Computed values

formula, symmetry, case, method, remark, result
AlB2-type TiB2, P6/mmm, r2SCAN structure, LAK + Boltzmann transport with a constant relaxation time, the same calculation in r2SCAN missed its lab check on Hall coefficients for a constant mean free path, ordinary weak-field Hall coefficient at 295 K (negative if electron-like) (field along a) -28.0 ×10⁻¹⁰ m³/C; ordinary weak-field Hall coefficient at 295 K (negative if electron-like) (field along c) -18.5 ×10⁻¹⁰ m³/C; ordinary weak-field Hall coefficient at 295 K (negative if electron-like) (averaged over directions) -24.8 ×10⁻¹⁰ m³/C
SrAuSi3, I4mm, r2SCAN structure, r2SCAN + Boltzmann transport with a constant relaxation time, this method missed its lab check on Hall coefficients for a constant mean free path; so anisotropic that a polycrystal's value can lie far from the mean, ordinary weak-field Hall coefficient at 295 K (negative if electron-like) (field along a) 5.74 ×10⁻¹⁰ m³/C; ordinary weak-field Hall coefficient at 295 K (negative if electron-like) (field along c) 5.99 ×10⁻¹⁰ m³/C; ordinary weak-field Hall coefficient at 295 K (negative if electron-like) (averaged over directions) 5.83 ×10⁻¹⁰ m³/C
Ni12P5, I4/m, r2SCAN structure, LAK + Boltzmann transport with a constant mean free path, the same calculation in r2SCAN missed its lab check, ordinary weak-field Hall coefficient at 295 K (negative if electron-like) (field along a) 0.519 ×10⁻¹⁰ m³/C; ordinary weak-field Hall coefficient at 295 K (negative if electron-like) (field along c) 0.341 ×10⁻¹⁰ m³/C; ordinary weak-field Hall coefficient at 295 K (negative if electron-like) (averaged over directions) 0.460 ×10⁻¹⁰ m³/C
GaPPd5, #123, r2SCAN-relaxed structure, PBEsol + Boltzmann transport with a constant mean free path, the same calculation in r2SCAN missed its lab check; the lattice has imaginary phonons at 295 K in one or more functionals; the mean Hall coefficient's sign depends on the scattering that is assumed, ordinary weak-field Hall coefficient at 295 K (negative if electron-like) (field along a) -3.65 ×10⁻¹⁰ m³/C; ordinary weak-field Hall coefficient at 295 K (negative if electron-like) (field along c) -1.95 ×10⁻¹⁰ m³/C; ordinary weak-field Hall coefficient at 295 K (negative if electron-like) (averaged over directions) -3.08 ×10⁻¹⁰ m³/C
ZrRhSn, P-62c, r2SCAN structure, LAK + Boltzmann transport with a constant mean free path, the same calculation in r2SCAN missed its lab check; so anisotropic that a polycrystal's value can lie far from the mean, ordinary weak-field Hall coefficient at 295 K (negative if electron-like) (field along a) -8.63 ×10⁻¹⁰ m³/C; ordinary weak-field Hall coefficient at 295 K (negative if electron-like) (field along c) -20.7 ×10⁻¹⁰ m³/C; ordinary weak-field Hall coefficient at 295 K (negative if electron-like) (averaged over directions) -12.7 ×10⁻¹⁰ m³/C
Lu5Ir2, C2/c, "r2SCAN structure, axes b < c < a", PBEsol + Boltzmann transport with a constant mean free path, the same calculation in r2SCAN missed its lab check, ordinary weak-field Hall coefficient at 295 K (negative if electron-like) (averaged over directions) -4.96 ×10⁻¹⁰ m³/C
BaPtSb, #187, -, r2SCAN + Boltzmann transport with electron-phonon scattering, "this method missed its lab check on Hall coefficients for a constant mean free path; without dispersion, so weakly bound layers or chains may lie too far apart; so anisotropic that a polycrystal's value can lie far from the mean", ordinary weak-field Hall coefficient at 295 K (negative if electron-like) (field along a) 3.93 ×10⁻¹⁰ m³/C; ordinary weak-field Hall coefficient at 295 K (negative if electron-like) (field along c) 6.26 ×10⁻¹⁰ m³/C; ordinary weak-field Hall coefficient at 295 K (negative if electron-like) (averaged over directions) 4.71 ×10⁻¹⁰ m³/C; phonon-limited Hall mobility at 295 K (from the means over directions) 11 cm²/(V s)
AsInPd5, #123, r2SCAN-relaxed structure, r2SCAN + Boltzmann transport with a constant relaxation time, this method missed its lab check on Hall coefficients for a constant mean free path; a component's sign depends on the scattering that is assumed, ordinary weak-field Hall coefficient at 295 K (negative if electron-like) (field along a) 2.42 ×10⁻¹⁰ m³/C; ordinary weak-field Hall coefficient at 295 K (negative if electron-like) (field along c) 4.27 ×10⁻¹⁰ m³/C; ordinary weak-field Hall coefficient at 295 K (negative if electron-like) (averaged over directions) 3.04 ×10⁻¹⁰ m³/C